DFT results

formula & symmetry & theory & remark & top zone-centre optical mode [cm⁻¹] \\
\hline
monoclinic SnFeLaCaO₆ & #7 & r²SCAN+U & without LO-TO splitting & 693 \\
MnP-type IrSi & #62 & r2SCAN & has imaginary modes; without LO-TO splitting & 435 \\